Calculated properties

| crystal | symmetry | case | functional | remark | ordinary Hall effect (OHE) coefficient in a weak a-axis magnetic field at 295 K (negative for electrons) [×10⁻¹⁰ m³/C] | ordinary weak-field Hall coefficient at 295 K with the field along the c axis (negative for electron-like carriers) [×10⁻¹⁰ m³/C] | ordinary ⟨R$_H$⟩ (295 K, B → 0, orientation average) [×10⁻¹⁰ m³/C] |
|---|---|---|---|---|---|---|---|
| tetragonal La-Pd-Al compound LaPd$_2$Al$_2$ | P4/nmm | r2SCAN-optimized geometry | PBEsol + Boltzmann transport with a constant relaxation time | the same calculation in r2SCAN missed its lab check on Hall coefficients for a constant mean free path; the mean Hall coefficient's sign depends on the scattering that is assumed; so anisotropic that a polycrystal's value can lie far from the mean | 0.866 | 1.89 | 1.21 |